{"compound": "Dy₂MgPd₂", "space_group": "P4/mbm", "system": "Hᵢ", "method": "r2SCAN", "remark": "4f moments left out", "H–host binding energy for a single guest atom [eV]": 0.56, "relaxation volume Ω_rel of an interstitial hydrogen atom [Å^3]": -2.2, "ΔM_tot of the cell on adding one H atom [μ_B]": 0.00}
{"compound": "Al₆Tb₂Th", "space_group": "P3̄m1", "system": "Hᵢ", "method": "r2SCAN", "remark": "4f moments left out", "H–host binding energy for a single guest atom [eV]": -0.23, "relaxation volume Ω_rel of an interstitial hydrogen atom [Å^3]": 3.6, "ΔM_tot of the cell on adding one H atom [μ_B]": 0.00}
{"compound": "CoGa₈Ti₂", "space_group": "P4/mmm", "system": "Hᵢ", "method": "r2SCAN", "H–host binding energy for a single guest atom [eV]": -0.89, "relaxation volume Ω_rel of an interstitial hydrogen atom [Å^3]": 3.9, "ΔM_tot of the cell on adding one H atom [μ_B]": 0.00}
{"compound": "AcIr4B4", "space_group": "P42/n", "system": "interstitial H", "method": "r2SCAN", "H–host binding energy for a single guest atom [eV]": -0.82, "relaxation volume Ω_rel of an interstitial hydrogen atom [Å^3]": 3.3, "ΔM_tot of the cell on adding one H atom [μ_B]": 0.00}
{"compound": "Al₄PrSr", "space_group": "F4̄3m", "system": "Hᵢ", "method": "BEEF-vdW", "remark": "4f moments left out", "H–host binding energy for a single guest atom [eV]": -0.21, "relaxation volume Ω_rel of an interstitial hydrogen atom [Å^3]": 3.7, "ΔM_tot of the cell on adding one H atom [μ_B]": 0.00}
{"compound": "MnAlSi", "space_group": "Fdd2", "system": "interstitial H", "method": "r2SCAN", "H–host binding energy for a single guest atom [eV]": -1.29, "relaxation volume Ω_rel of an interstitial hydrogen atom [Å^3]": 2.9, "ΔM_tot of the cell on adding one H atom [μ_B]": 1}
{"compound": "ordered Ta₀.₈Nb₀.₂C", "space_group": "P6₃/mmc", "system": "Hᵢ", "method": "r2SCAN", "H–host binding energy for a single guest atom [eV]": -1.01, "relaxation volume Ω_rel of an interstitial hydrogen atom [Å^3]": 2.1, "ΔM_tot of the cell on adding one H atom [μ_B]": 0.00}
{"compound": "Ga₉Ir₂", "space_group": "Pc", "system": "Hᵢ", "method": "r2SCAN", "H–host binding energy for a single guest atom [eV]": -0.28, "relaxation volume Ω_rel of an interstitial hydrogen atom [Å^3]": 3.2, "ΔM_tot of the cell on adding one H atom [μ_B]": 0.00}
{"compound": "Dy2Ir3Ge5", "space_group": "Ibam", "system": "interstitial H", "method": "r2SCAN", "remark": "4f moments left out", "H–host binding energy for a single guest atom [eV]": -0.24, "relaxation volume Ω_rel of an interstitial hydrogen atom [Å^3]": 3.2, "ΔM_tot of the cell on adding one H atom [μ_B]": 0.00}
{"compound": "CoGe₃La", "space_group": "I4mm", "system": "Hᵢ", "method": "r2SCAN", "H–host binding energy for a single guest atom [eV]": -0.40, "relaxation volume Ω_rel of an interstitial hydrogen atom [Å^3]": 3.4, "ΔM_tot of the cell on adding one H atom [μ_B]": 0.00}
{"compound": "Sm6Cu16Al7", "space_group": "Cm", "system": "interstitial H", "method": "r2SCAN", "remark": "4f moments left out", "H–host binding energy for a single guest atom [eV]": 1.24, "relaxation volume Ω_rel of an interstitial hydrogen atom [Å^3]": -2.4, "ΔM_tot of the cell on adding one H atom [μ_B]": 0.00}
{"compound": "AcAl₄Er", "space_group": "P6/mmm", "system": "Hᵢ", "method": "r2SCAN", "remark": "4f moments left out", "H–host binding energy for a single guest atom [eV]": 0.43, "relaxation volume Ω_rel of an interstitial hydrogen atom [Å^3]": 0.8, "ΔM_tot of the cell on adding one H atom [μ_B]": 0.00}
{"compound": "LiAlO₂ (lithium aluminate)", "space_group": "C2/c", "system": "Hᵢ", "method": "r2SCAN", "H–host binding energy for a single guest atom [eV]": -3.69, "relaxation volume Ω_rel of an interstitial hydrogen atom [Å^3]": 15.6, "ΔM_tot of the cell on adding one H atom [μ_B]": 1}
{"compound": "AlBe₄Fe", "space_group": "F4̄3m", "system": "Hᵢ", "method": "r2SCAN", "H–host binding energy for a single guest atom [eV]": -0.63, "relaxation volume Ω_rel of an interstitial hydrogen atom [Å^3]": 1.3, "ΔM_tot of the cell on adding one H atom [μ_B]": 0.75}
{"compound": "Al₄SrTh", "space_group": "P6/mmm", "system": "Hᵢ", "method": "r2SCAN", "H–host binding energy for a single guest atom [eV]": 0.39, "relaxation volume Ω_rel of an interstitial hydrogen atom [Å^3]": -1.3, "ΔM_tot of the cell on adding one H atom [μ_B]": 0.00}
{"compound": "CaTbAl4", "space_group": "P-3m1", "system": "interstitial H", "method": "BEEF-vdW", "remark": "4f moments left out", "H–host binding energy for a single guest atom [eV]": -0.20, "relaxation volume Ω_rel of an interstitial hydrogen atom [Å^3]": 3.5, "ΔM_tot of the cell on adding one H atom [μ_B]": 0.00}
{"compound": "AlCo₂Si₂", "space_group": "P3̄m1", "system": "Hᵢ", "method": "BEEF-vdW", "H–host binding energy for a single guest atom [eV]": -0.83, "relaxation volume Ω_rel of an interstitial hydrogen atom [Å^3]": 2.5, "ΔM_tot of the cell on adding one H atom [μ_B]": 0.00}
{"compound": "Co₃Lu₂Si₅", "space_group": "P4/mnc", "system": "Hᵢ", "method": "PBEsol", "H–host binding energy for a single guest atom [eV]": -0.44, "relaxation volume Ω_rel of an interstitial hydrogen atom [Å^3]": 2.7, "ΔM_tot of the cell on adding one H atom [μ_B]": 0.46}
{"compound": "Pd₂YZr", "space_group": "Pmmn", "system": "Hᵢ", "method": "r2SCAN", "H–host binding energy for a single guest atom [eV]": 0.45, "relaxation volume Ω_rel of an interstitial hydrogen atom [Å^3]": -0.7, "ΔM_tot of the cell on adding one H atom [μ_B]": 0.00}
{"compound": "beta-MoSi2", "space_group": "P6222", "system": "interstitial H", "method": "LDA", "H–host binding energy for a single guest atom [eV]": -1.63, "relaxation volume Ω_rel of an interstitial hydrogen atom [Å^3]": 3.9, "ΔM_tot of the cell on adding one H atom [μ_B]": 0.00}
{"compound": "MgPd5", "space_group": "P4/mmm", "system": "interstitial H", "method": "r2SCAN", "H–host binding energy for a single guest atom [eV]": 0.40, "relaxation volume Ω_rel of an interstitial hydrogen atom [Å^3]": 2.7, "ΔM_tot of the cell on adding one H atom [μ_B]": 0.00}
{"compound": "monoclinic thulium carbodiimide", "system": "Hᵢ", "method": "r2SCAN", "remark": "4f moments left out", "H–host binding energy for a single guest atom [eV]": -1.79, "relaxation volume Ω_rel of an interstitial hydrogen atom [Å^3]": 0.9, "ΔM_tot of the cell on adding one H atom [μ_B]": 0.00}
{"compound": "calcite-type AlBO3", "space_group": "R-3c", "system": "interstitial H", "method": "r2SCAN", "H–host binding energy for a single guest atom [eV]": -3.43, "relaxation volume Ω_rel of an interstitial hydrogen atom [Å^3]": 3.0, "ΔM_tot of the cell on adding one H atom [μ_B]": 1}
{"compound": "CLuRe₂Si", "space_group": "Cmcm", "system": "Hᵢ", "method": "r2SCAN", "H–host binding energy for a single guest atom [eV]": -0.72, "relaxation volume Ω_rel of an interstitial hydrogen atom [Å^3]": 2.3, "ΔM_tot of the cell on adding one H atom [μ_B]": 0.00}
{"compound": "AlPt₃", "space_group": "P4/mbm", "system": "Hᵢ", "method": "r2SCAN", "H–host binding energy for a single guest atom [eV]": -0.46, "relaxation volume Ω_rel of an interstitial hydrogen atom [Å^3]": 3.4, "ΔM_tot of the cell on adding one H atom [μ_B]": 0.00}
{"compound": "CaPd₆Tl", "space_group": "Pmma", "system": "Hᵢ", "method": "r2SCAN", "H–host binding energy for a single guest atom [eV]": 0.61, "relaxation volume Ω_rel of an interstitial hydrogen atom [Å^3]": 2.3, "ΔM_tot of the cell on adding one H atom [μ_B]": 0.00}
{"compound": "B₄Ir₄La", "space_group": "P4₂/n", "system": "Hᵢ", "method": "PBEsol", "H–host binding energy for a single guest atom [eV]": -0.59, "relaxation volume Ω_rel of an interstitial hydrogen atom [Å^3]": 2.7, "ΔM_tot of the cell on adding one H atom [μ_B]": 0.00}
{"compound": "Cu₂Si₂Sm", "space_group": "I4/mmm", "system": "Hᵢ", "method": "r2SCAN", "remark": "4f moments left out", "H–host binding energy for a single guest atom [eV]": -0.70, "relaxation volume Ω_rel of an interstitial hydrogen atom [Å^3]": 2.9, "ΔM_tot of the cell on adding one H atom [μ_B]": 0.00}
{"compound": "BiCaPd₆", "space_group": "P4/mmm", "system": "Hᵢ", "method": "r2SCAN", "H–host binding energy for a single guest atom [eV]": 0.59, "relaxation volume Ω_rel of an interstitial hydrogen atom [Å^3]": 3.0, "ΔM_tot of the cell on adding one H atom [μ_B]": 0.00}
{"compound": "Ni3Al2Si", "space_group": "P212121", "system": "interstitial H", "method": "r2SCAN", "H–host binding energy for a single guest atom [eV]": -0.88, "relaxation volume Ω_rel of an interstitial hydrogen atom [Å^3]": 3.0, "ΔM_tot of the cell on adding one H atom [μ_B]": 0.00}
{"compound": "AlGeMo", "space_group": "Fdd2", "system": "Hᵢ", "method": "r2SCAN", "H–host binding energy for a single guest atom [eV]": -0.40, "relaxation volume Ω_rel of an interstitial hydrogen atom [Å^3]": 3.0, "ΔM_tot of the cell on adding one H atom [μ_B]": 1.59}
{"compound": "δ-Al₃Ni₂", "system": "Hᵢ", "method": "r2SCAN", "H–host binding energy for a single guest atom [eV]": -0.37, "relaxation volume Ω_rel of an interstitial hydrogen atom [Å^3]": 2.0, "ΔM_tot of the cell on adding one H atom [μ_B]": 0.00}